Simulation summary

Q: What does rev-vdW-DF2//r2SCAN+rVV10 give for the reaction O-SiCl3* + H2 → O-SiHCl2* + HCl (co-reactant's ligand exchange; following O-H* + SiCl4 → O-SiCl3* + HCl; the grafted Si is bonded to one O of the surface) on α-cristobalite SiO2(101) with 4.9 single silanols per nm² (1.63 nm² cell) (remark: not checked against measurements)?
A: The adsorption energy E_ads of the reactant (negative = exothermic) is -0.07 eV, the reaction energy with reactants and products at infinite separation is 0.92 eV, the reaction energy from separated reactants to separated products at the most favorable site found is 0.82 eV, the E(adsorbed products before desorption) − E(separated reactants) is 0.69 eV and the ΔE_des (gaseous product) is 0.23 eV.